Relaxed structures from a DFT study of Zr on Hf's site next to interstitial H in HfO2 (Pca21)

They can include metastable forms, forms that only their symmetry keeps from distorting, and reference structures, such as a clean host or a free molecule. Many lattices were held, and may come from another functional. Learned potentials proposed many of the starting structures, and made any amorphous part.

A supercell with the defect (1 H, 31 Hf, 64 O and 1 Zr atoms, charge +1), relaxed in r2SCAN:
97
Lattice="10.4922 0 0 0 5.0301 10.1176 5.2461 -10.0602 0" pbc="T T T"
Hf 10.655 -8.896 0.004
Hf 8.041 -6.205 0.005
Hf 2.796 -1.164 0.001
O 11.868 -5.266 1.227
O 4.024 -4.851 1.24
O 6.639 -5.232 1.261
O 9.263 -4.834 1.274
O 1.389 -0.201 1.263
O 6.639 -0.204 1.259
O 4.016 0.187 1.267
O 9.26 0.199 1.258
O 5.938 -7.906 1.831
O 11.182 -7.913 1.837
O 8.565 -7.191 1.832
O 13.809 -7.185 1.821
O 5.936 -2.878 1.827
O 11.19 -2.882 1.844
O 3.319 -2.156 1.831
O 8.571 -2.161 1.825
Zr 12.953 -3.908 2.401
Hf 5.077 -6.211 2.53
Hf 10.316 -6.208 2.539
Hf 7.693 -3.864 2.523
Hf 5.084 -1.173 2.534
Hf 10.319 -1.167 2.521
Hf 2.45 1.169 2.514
Hf 7.699 1.163 2.515
O 6.461 -5.228 3.793
O 11.703 -5.182 3.783
O 3.819 -4.798 3.799
O 9.067 -4.842 3.806
O 1.264 -0.234 3.802
O 6.492 -0.201 3.79
O 3.888 0.247 3.787
O 9.117 0.197 3.79
O 12.428 -7.895 4.338
O 9.807 -7.167 4.379
O 15.048 -7.176 4.359
O 7.187 -2.863 4.351
O 9.85 -2.168 4.356
O 4.533 -2.143 4.378
O 1.93 2.14 4.353
O 12.5 -2.893 4.458
H 13.237 -3.451 4.765
Hf 8.025 -6.22 5.068
Hf 13.287 -6.214 5.063
Hf 10.585 -3.905 5.089
Hf 5.455 -3.847 5.063
Hf 8.059 -1.165 5.06
Hf 2.849 -1.017 5.096
Hf 5.452 1.189 5.05
Hf 10.666 1.172 5.063
O 6.642 -5.217 6.322
O 11.889 -5.216 6.311
O 9.254 -4.848 6.336
O 14.501 -4.802 6.308
O 6.657 -0.193 6.315
O 11.897 -0.167 6.334
O 4.034 0.227 6.323
O 9.277 0.195 6.325
O 5.95 -2.868 6.887
O 11.175 -2.88 6.891
O 8.571 -2.169 6.873
O 3.311 -2.139 6.882
O 0.693 2.176 6.885
O 5.954 2.162 6.881
O 3.311 2.877 6.901
O 8.564 2.878 6.875
Hf 10.323 -6.212 7.601
Hf 15.557 -6.185 7.581
Hf 7.694 -3.857 7.603
Hf 12.933 -3.85 7.601
Hf 5.08 -1.172 7.589
Hf 10.322 -1.18 7.594
Hf 2.44 1.194 7.623
Hf 7.704 1.168 7.589
O 14.337 -4.834 8.847
O 6.476 -0.201 8.846
O 11.709 -0.194 8.847
O 3.851 0.192 8.844
O 6.47 -5.234 8.851
O 11.716 -5.23 8.85
O 9.094 -4.833 8.857
O 9.089 0.194 8.856
O 7.171 -2.877 9.424
O 12.412 -2.88 9.417
O 4.551 -2.169 9.4
O 9.792 -2.162 9.415
O 7.173 2.156 9.412
O 4.544 2.864 9.412
O 9.793 2.871 9.404
O 1.926 2.144 9.454
Hf 5.414 -3.868 10.113
Hf 13.293 -1.191 10.092
Hf 5.431 1.167 10.106
Hf 10.636 1.163 10.11
Hf 8.041 3.859 10.115

A supercell with the defect (1 H, 31 Hf, 64 O and 1 Zr atoms, charge +1), relaxed in HSE06:
97
Lattice="10.4922 0 0 0 5.0301 10.1176 5.2461 -10.0602 0" pbc="T T T"
Hf 5.413 -8.895 0.004
Hf 10.654 -8.894 0.012
Hf 8.04 -6.209 0.013
Hf 10.635 -3.863 0
Hf 2.795 -1.168 0.011
Hf 8.04 -1.175 0.004
O 11.881 -5.254 1.23
O 4.03 -4.857 1.248
O 6.65 -5.221 1.265
O 9.274 -4.845 1.279
O 1.4 -0.19 1.268
O 6.651 -0.193 1.262
O 4.027 0.176 1.271
O 9.272 0.188 1.262
O 5.947 -7.895 1.82
O 11.191 -7.902 1.824
O 8.573 -7.202 1.82
O 13.819 -7.196 1.808
O 5.946 -2.866 1.816
O 11.202 -2.872 1.834
O 3.328 -2.17 1.819
O 8.582 -2.173 1.813
Zr 12.954 -3.909 2.406
Hf 5.076 -6.215 2.538
Hf 10.316 -6.213 2.546
Hf 7.694 -3.86 2.532
Hf 5.085 -1.177 2.542
Hf 10.32 -1.172 2.528
Hf 2.45 1.173 2.523
Hf 7.7 1.166 2.522
O 6.448 -5.216 3.796
O 11.689 -5.17 3.782
O 9.055 -4.852 3.812
O 3.803 -4.808 3.802
O 1.255 -0.226 3.809
O 6.482 -0.19 3.793
O 3.878 0.238 3.793
O 9.107 0.186 3.794
O 12.418 -7.883 4.326
O 15.039 -7.188 4.346
O 7.18 -2.852 4.34
O 9.843 -2.18 4.343
O 1.921 2.152 4.341
O 9.798 -7.178 4.367
O 12.501 -2.889 4.447
O 4.528 -2.152 4.367
H 13.231 -3.445 4.76
Hf 8.025 -6.224 5.076
Hf 13.288 -6.217 5.071
Hf 10.585 -3.904 5.096
Hf 5.455 -3.842 5.072
Hf 8.06 -1.168 5.068
Hf 2.851 -1.019 5.105
Hf 5.453 1.192 5.057
Hf 10.668 1.175 5.071
O 6.655 -5.206 6.327
O 11.902 -5.205 6.311
O 9.267 -4.859 6.341
O 14.515 -4.815 6.312
O 6.672 -0.181 6.318
O 11.913 -0.153 6.338
O 4.049 0.212 6.325
O 9.291 0.183 6.33
O 5.959 -2.856 6.876
O 11.184 -2.869 6.878
O 3.32 -2.15 6.87
O 8.58 -2.181 6.861
O 0.702 2.188 6.872
O 5.963 2.174 6.87
O 3.321 2.865 6.888
O 8.574 2.867 6.864
Hf 10.322 -6.218 7.61
Hf 15.557 -6.188 7.589
Hf 7.695 -3.853 7.611
Hf 12.933 -3.847 7.606
Hf 5.08 -1.176 7.598
Hf 10.321 -1.185 7.603
Hf 2.439 1.199 7.633
Hf 7.704 1.172 7.597
O 11.694 -0.182 8.85
O 3.837 0.18 8.848
O 6.456 -5.222 8.857
O 11.703 -5.219 8.853
O 9.081 -4.845 8.862
O 14.323 -4.844 8.851
O 6.462 -0.189 8.85
O 9.076 0.183 8.862
O 7.16 -2.865 9.412
O 12.4 -2.868 9.403
O 4.541 -2.179 9.39
O 9.781 -2.174 9.403
O 1.914 2.157 9.441
O 7.161 2.168 9.4
O 4.534 2.852 9.401
O 9.783 2.86 9.393
Hf 13.291 -1.196 10.099
Hf 5.429 1.171 10.115

A supercell with the defect (1 H, 31 Hf, 64 O and 1 Zr atoms, charge +1), relaxed in PBEsol:
97
Lattice="10.4922 0 0 0 5.0301 10.1176 5.2461 -10.0602 0" pbc="T T T"
Hf 10.656 -8.898 0.002
Hf 8.042 -6.204 0.003
Hf 2.797 -1.165 0
O 11.865 -5.268 1.231
O 4.021 -4.849 1.247
O 6.637 -5.234 1.266
O 9.262 -4.834 1.279
O 1.387 -0.203 1.268
O 6.637 -0.206 1.264
O 4.014 0.187 1.272
O 9.259 0.2 1.262
O 5.938 -7.906 1.828
O 11.182 -7.914 1.834
O 8.565 -7.19 1.83
O 13.809 -7.183 1.82
O 5.936 -2.879 1.825
O 11.191 -2.884 1.842
O 3.319 -2.159 1.829
O 8.572 -2.16 1.823
Zr 12.947 -3.91 2.397
Hf 5.075 -6.21 2.528
Hf 10.315 -6.208 2.537
Hf 7.691 -3.865 2.521
Hf 5.082 -1.173 2.533
Hf 10.317 -1.167 2.519
Hf 2.447 1.169 2.513
Hf 7.696 1.162 2.513
O 6.461 -5.228 3.798
O 11.706 -5.183 3.786
O 3.815 -4.787 3.807
O 9.068 -4.84 3.809
O 1.262 -0.234 3.807
O 6.492 -0.203 3.795
O 3.888 0.249 3.791
O 9.117 0.2 3.795
O 12.427 -7.896 4.335
O 7.187 -2.863 4.348
O 9.806 -7.166 4.377
O 15.047 -7.172 4.356
O 9.85 -2.166 4.354
O 4.533 -2.14 4.38
O 1.93 2.14 4.351
O 12.506 -2.898 4.451
H 13.266 -3.467 4.737
Hf 5.452 1.187 5.048
Hf 8.027 -6.218 5.066
Hf 13.287 -6.212 5.061
Hf 10.59 -3.905 5.086
Hf 5.457 -3.846 5.063
Hf 8.061 -1.164 5.059
Hf 2.848 -1.018 5.094
Hf 10.667 1.172 5.061
O 6.642 -5.217 6.328
O 11.888 -5.218 6.315
O 9.255 -4.845 6.34
O 14.501 -4.801 6.313
O 6.655 -0.195 6.319
O 11.895 -0.168 6.339
O 4.032 0.229 6.329
O 9.276 0.197 6.33
O 5.951 -2.868 6.886
O 11.176 -2.88 6.887
O 8.571 -2.167 6.872
O 3.312 -2.137 6.88
O 0.693 2.175 6.882
O 5.954 2.161 6.879
O 3.312 2.879 6.899
O 8.564 2.88 6.873
Hf 10.322 -6.211 7.599
Hf 15.555 -6.183 7.579
Hf 7.694 -3.857 7.602
Hf 12.932 -3.85 7.598
Hf 5.079 -1.171 7.587
Hf 10.32 -1.178 7.593
Hf 2.439 1.194 7.621
Hf 7.702 1.168 7.587
O 3.852 0.194 8.85
O 6.47 -5.235 8.857
O 11.717 -5.231 8.855
O 9.095 -4.833 8.862
O 14.338 -4.832 8.852
O 6.477 -0.202 8.851
O 11.709 -0.194 8.852
O 9.09 0.195 8.861
O 7.17 -2.879 9.423
O 12.41 -2.882 9.415
O 4.55 -2.167 9.398
O 9.791 -2.161 9.413
O 7.171 2.155 9.41
O 4.543 2.866 9.41
O 9.792 2.872 9.401
O 1.925 2.142 9.452
Hf 5.414 -3.87 10.111
Hf 13.293 -1.19 10.091
Hf 5.43 1.166 10.105
Hf 10.637 1.163 10.108
Hf 8.041 3.86 10.113

A supercell with the defect (1 H, 31 Hf, 64 O and 1 Zr atoms, charge +1), relaxed in RPBE:
97
Lattice="10.4922 0 0 0 5.0301 10.1176 5.2461 -10.0602 0" pbc="T T T"
O 11.853 -5.281 1.224
O 4.009 -4.836 1.232
O 9.245 0.214 1.25
O 6.623 -5.249 1.254
O 9.249 -4.82 1.265
O 1.374 -0.218 1.255
O 6.623 -0.222 1.253
O 4 0.2 1.259
O 13.792 -7.165 1.842
O 5.918 -2.899 1.847
O 8.555 -2.143 1.844
O 5.92 -7.925 1.85
O 11.164 -7.932 1.856
O 8.549 -7.171 1.852
O 11.174 -2.903 1.866
O 3.299 -2.141 1.855
Zr 12.948 -3.908 2.391
Hf 5.074 -6.207 2.519
Hf 10.317 -6.205 2.529
Hf 7.691 -3.867 2.511
Hf 5.082 -1.172 2.524
Hf 10.318 -1.166 2.51
Hf 2.447 1.167 2.503
Hf 7.697 1.16 2.504
O 6.478 -5.243 3.785
O 11.725 -5.194 3.777
O 3.834 -4.776 3.787
O 9.083 -4.827 3.795
O 1.275 -0.246 3.792
O 6.506 -0.218 3.783
O 9.131 0.214 3.782
O 3.903 0.263 3.778
O 15.065 -7.153 4.379
O 9.826 -7.145 4.401
O 7.203 -2.882 4.368
O 4.547 -2.123 4.399
O 9.865 -2.147 4.376
O 1.948 2.12 4.373
O 7.199 2.146 4.356
O 12.512 -2.904 4.465
H 13.258 -3.465 4.765
Hf 13.286 -6.208 5.049
Hf 8.06 -1.162 5.049
Hf 5.453 1.186 5.041
Hf 8.026 -6.216 5.056
Hf 5.455 -3.85 5.05
Hf 10.588 -3.906 5.076
Hf 2.848 -1.013 5.083
Hf 10.665 1.171 5.051
O 6.624 -5.233 6.315
O 11.872 -5.232 6.305
O 9.237 -4.83 6.327
O 14.482 -4.783 6.298
O 6.639 -0.209 6.308
O 11.877 -0.185 6.327
O 4.016 0.249 6.318
O 9.26 0.213 6.317
O 5.932 -2.888 6.905
O 11.16 -2.898 6.907
O 3.294 -2.118 6.901
O 8.553 -2.147 6.893
O 5.937 2.143 6.901
O 0.676 2.156 6.905
O 3.294 2.899 6.921
O 8.546 2.899 6.893
Hf 10.323 -6.208 7.589
Hf 15.555 -6.182 7.569
Hf 7.693 -3.859 7.593
Hf 12.932 -3.851 7.592
Hf 5.079 -1.169 7.577
Hf 10.321 -1.176 7.583
Hf 2.439 1.191 7.612
Hf 7.704 1.166 7.578
O 6.486 -5.251 8.844
O 11.732 -5.246 8.843
O 9.111 -4.819 8.849
O 14.354 -4.818 8.839
O 6.493 -0.218 8.839
O 11.726 -0.211 8.841
O 3.868 0.208 8.837
O 9.106 0.208 8.847
O 7.189 -2.898 9.444
O 12.43 -2.901 9.439
O 4.568 -2.15 9.419
O 9.81 -2.144 9.433
O 7.192 2.136 9.432
O 4.563 2.884 9.432
O 9.812 2.89 9.423
O 1.945 2.121 9.476
Hf 5.415 -3.872 10.102
Hf 10.656 -3.87 10.112
Hf 8.043 -1.173 10.111
Hf 13.294 -1.186 10.082
Hf 5.431 1.163 10.094
Hf 10.639 1.161 10.101
Hf 2.797 3.867 10.108
Hf 8.042 3.861 10.104
